Q: What does HSE give for a Si vacancy near the interface of SiO2 on 4H-SiC(11-20) (0.7 Å into the 4H-SiC from interface 2, at a site bonded to 3 C + 1 O) (remark: one site in one model; the defect moves or rebonds away from this site; this method missed its lab check)?
A: The Fermi contact term of the C-13 hyperfine interaction on the highest-spin-density atom, charge state -1 is 236.9 MHz.